Computed values

crystal & symmetry & theory & remark & result \\
\hline
tetragonal BeGeSb2 & I-42d & GGA-PBEsol & - & VRH shear modulus G 37.13 GPa; E_Hill 91.69 GPa; single-crystal elastic constant C11 93.55 GPa; single-crystal elastic constant C12 40.90 GPa; single-crystal elastic constant C13 38.76 GPa; single-crystal elastic constant C33 94.72 GPa \\
cubic Pb2Sr6SO & Fm-3m & MACE-MPA-0+D3(BJ) (machine-learned potential) & - & VRH shear modulus G 23.48 GPa; E_Hill 57.36 GPa; Γ-point frequency of the computational cell's topmost phonon branch 266.2 cm⁻¹; Poisson's ratio (Hill) 0.221; longitudinal wave velocity of the polycrystalline aggregate 3.484 km s⁻¹; S-wave velocity of the polycrystalline material 2.084 km s⁻¹ \\
AlGa3S4Te2 & Cm & GGA-PBEsol & - & VRH shear modulus G 19.81 GPa; E_Hill 47.91 GPa; Γ-point frequency of the computational cell's topmost phonon branch 437.3 cm⁻¹; ΔE_mix vs. I41md Ga2S2Te and I41md Al2S2Te 0.600 meV atom⁻¹; Poisson's ratio (Hill) 0.209; longitudinal wave velocity of the polycrystalline aggregate 3.627 km s⁻¹ \\
Ta4Rh3Au & I4/mmm & PET-OMat-S (machine-learned potential) & - & VRH shear modulus G 81.13 GPa; E_Hill 216.5 GPa; Γ-point frequency of the computational cell's topmost phonon branch 207.2 cm⁻¹; ΔE_mix vs. P4/mmm TaRh and P4/mmm TaAu 1.388 meV atom⁻¹; Poisson's ratio (Hill) 0.334; longitudinal wave velocity of the polycrystalline aggregate 4.555 km s⁻¹ \\
rhombohedral ZnHgCd2Te4 & R3m & PET-MAD-S 1.6 (machine-learned potential) & - & VRH shear modulus G 13.91 GPa; E_Hill 37.40 GPa; single-crystal elastic constant C11 61.82 GPa; single-crystal elastic constant C12 29.64 GPa; single-crystal elastic constant C13 26.60 GPa; single-crystal elastic constant C33 71.83 GPa \\
tetragonal VRuHfSi2 & I-4m2 & r²SCAN & doubtful & VRH shear modulus G 38.91 GPa; E_Hill 108.9 GPa; single-crystal elastic constant C11 232.1 GPa; single-crystal elastic constant C12 142.2 GPa; single-crystal elastic constant C13 148.7 GPa; single-crystal elastic constant C33 307.3 GPa \\
TaW3N4 & Cmm2 & SevenNet-l3i5 (machine-learned potential) & - & VRH shear modulus G 99.86 GPa; E_Hill 276.0 GPa; Poisson's ratio (Hill) 0.382; longitudinal wave velocity of the polycrystalline aggregate 5.779 km s⁻¹; S-wave velocity of the polycrystalline material 2.526 km s⁻¹; elastic-constant Debye temperature TD 388.3 K \\
cubic In2Co6CN & Fm-3m & PET-OMat-S (machine-learned potential) & - & VRH shear modulus G 84.13 GPa; E_Hill 220.3 GPa; Γ-point frequency of the computational cell's topmost phonon branch 649.2 cm⁻¹; ΔE_mix vs. Pm-3m Co3InN and Pm-3m Co3InC 4.137 meV atom⁻¹; Poisson's ratio (Hill) 0.310; longitudinal wave velocity of the polycrystalline aggregate 5.846 km s⁻¹ \\
triclinic InAlTeS5 & P1 & GGA-PBEsol & - & VRH shear modulus G 12.90 GPa; E_Hill 32.67 GPa; Poisson's ratio (Hill) 0.267; longitudinal wave velocity of the polycrystalline aggregate 3.387 km s⁻¹; S-wave velocity of the polycrystalline material 1.911 km s⁻¹ \\
orthorhombic Bi2O2Te & Fmmm & r²SCAN & - & VRH shear modulus G 34.98 GPa; E_Hill 91.56 GPa; single-crystal elastic constant C11 152.1 GPa; single-crystal elastic constant C12 68.25 GPa; single-crystal elastic constant C13 46.54 GPa; single-crystal elastic constant C33 108.1 GPa \\
RbBaSb & F-43m & PET-OMAD-S (machine-learned potential) & - & VRH shear modulus G 6.04 GPa; E_Hill 16.48 GPa; single-crystal elastic constant C11 31.85 GPa; single-crystal elastic constant C12 14.45 GPa; single-crystal elastic constant C44 4.71 GPa; Poisson's ratio (Hill) 0.364 \\
Al2NP & Cm & GGA-PBEsol & - & VRH shear modulus G 66.73 GPa; E_Hill 170.1 GPa; Poisson's ratio (Hill) 0.275; theoretical Vickers hardness (Hv, empirical model) 10.08 GPa; longitudinal wave velocity of the polycrystalline aggregate 8.760 km s⁻¹; S-wave velocity of the polycrystalline material 4.882 km s⁻¹ \\
Hg5Se2Te3 & R3m & GGA-PBEsol & - & VRH shear modulus G 13.78 GPa; E_Hill 37.50 GPa; single-crystal elastic constant C11 67.85 GPa; single-crystal elastic constant C12 35.39 GPa; single-crystal elastic constant C13 30.91 GPa; single-crystal elastic constant C33 72.83 GPa \\
tetragonal Au3Ti2 & P4/nmm & MACE-MPA-0 (machine-learned potential) & - & VRH shear modulus G 58.10 GPa; E_Hill 155.5 GPa; single-crystal elastic constant C11 192.6 GPa; single-crystal elastic constant C12 152.8 GPa; single-crystal elastic constant C13 128.0 GPa; single-crystal elastic constant C33 242.0 GPa \\
Pb2Cd2S3Te & Cm & PET-MAD-S 1.6 (machine-learned potential) & - & VRH shear modulus G 17.48 GPa; E_Hill 46.24 GPa; Poisson's ratio (Hill) 0.322; longitudinal wave velocity of the polycrystalline aggregate 3.118 km s⁻¹; S-wave velocity of the polycrystalline material 1.597 km s⁻¹; elastic-constant Debye temperature TD 179.5 K \\
trigonal AlVC2 & P3m1 & PET-OMat-S (machine-learned potential) & - & VRH shear modulus G 70.66 GPa; E_Hill 184.1 GPa; single-crystal elastic constant C11 290.4 GPa; single-crystal elastic constant C12 189.9 GPa; single-crystal elastic constant C13 72.83 GPa; single-crystal elastic constant C33 210.6 GPa \\
tetragonal PbSr4Se5 & I4/m & MACE-MPA-0 (machine-learned potential) & - & VRH shear modulus G 27.52 GPa; E_Hill 68.34 GPa; single-crystal elastic constant C11 90.27 GPa; single-crystal elastic constant C12 23.62 GPa; single-crystal elastic constant C13 17.76 GPa; single-crystal elastic constant C33 98.43 GPa \\
hexagonal Zn3Rh2Y & P6/mmm & SevenNet-l3i5 (machine-learned potential) & - & VRH shear modulus G 34.29 GPa; E_Hill 94.30 GPa; single-crystal elastic constant C11 138.7 GPa; single-crystal elastic constant C12 101.4 GPa; single-crystal elastic constant C13 111.5 GPa; single-crystal elastic constant C33 259.8 GPa \\
orthorhombic Zn3Mg2S4Se & Imm2 & GGA-PBEsol & - & VRH shear modulus G 24.63 GPa; E_Hill 65.80 GPa; Poisson's ratio (Hill) 0.336; longitudinal wave velocity of the polycrystalline aggregate 5.294 km s⁻¹; S-wave velocity of the polycrystalline material 2.633 km s⁻¹ \\
rhombohedral RbN3 & R-3m & PET-OMAD-S (machine-learned potential) & - & VRH shear modulus G 4.34 GPa; E_Hill 11.92 GPa; single-crystal elastic constant C11 22.17 GPa; single-crystal elastic constant C12 7.29 GPa; single-crystal elastic constant C13 13.90 GPa; single-crystal elastic constant C33 36.89 GPa \\
rhombohedral FeSc2KO6 & R-3 & r²SCAN & - & VRH shear modulus G 56.43 GPa; E_Hill 144.2 GPa; single-crystal elastic constant C11 211.8 GPa; single-crystal elastic constant C12 80.82 GPa; single-crystal elastic constant C13 41.92 GPa; single-crystal elastic constant C33 223.4 GPa \\
Li2HgSiSe2Te2 & Fmm2 & GGA-PBEsol & - & VRH shear modulus G 12.05 GPa; E_Hill 32.09 GPa; Poisson's ratio (Hill) 0.332; longitudinal wave velocity of the polycrystalline aggregate 3.051 km s⁻¹; S-wave velocity of the polycrystalline material 1.531 km s⁻¹ \\
tetragonal Ga3RhLa & I4mm & PET-OMAD-S (machine-learned potential) & - & VRH shear modulus G 21.67 GPa; E_Hill 60.04 GPa; single-crystal elastic constant C11 109.1 GPa; single-crystal elastic constant C12 70.79 GPa; single-crystal elastic constant C13 72.52 GPa; single-crystal elastic constant C33 143.5 GPa \\
Zr3TiCo4Si4 & I4mm & SevenNet-0 (machine-learned potential) & - & VRH shear modulus G 45.58 GPa; E_Hill 124.6 GPa; Γ-point frequency of the computational cell's topmost phonon branch 380.2 cm⁻¹; ΔE_mix vs. P4/nmm ZrCoSi and P4/nmm TiCoSi 9.508 meV atom⁻¹; Poisson's ratio (Hill) 0.366; longitudinal wave velocity of the polycrystalline aggregate 5.848 km s⁻¹ \\